Calculated properties

3C-SiC, O substituting for C, q = +1, 1 unpaired spin
functional: HSE06 (partly with r2SCAN force constants) + T-matrix
remark: not checked against measurements; the defect's scattering is probably a little low; a charged defect's resonance can depend on the cell's size; leaves out scattering by the defect's spin or reorientation
lowest resonant phonon-scattering frequency (sharp or broad, from the scattering phase shifts): 4.9 THz